Computed values

When TaIrAl (P$\bar{6}$2m, hexagonal) is calculated with SevenNet-0 (machine-learned potential), the softest optical mode frequency at q = 0 (negative if unstable) is 54.52 1/cm.
When BiCuO$_{2}$ (P6$_{3}$/mmc, hexagonal) is calculated with DFT-PBEsol, the softest optical mode frequency at q = 0 (negative if unstable) is 16.79 1/cm.